## Ag3TaS3Te (R3m)
PET-MAD-S 1.6 (machine-learned potential) results
ΔEf: -0.52 eV/atom

## strontium nickel germanide SrNi2Ge (P63/mmc)
HSE06 results
DOS near EF (about ±0.2 eV): 0.461 states/eV per atom

## MgY2Cu (P4mm)
HSE06 results
calculated band-gap energy: 0.00 eV

## monoclinic Cu2SiS3
r2SCAN+D3(BJ) results
relative permittivity εr (electronic contribution, averaged over directions): 7.895
n∞ (orientational average): 2.810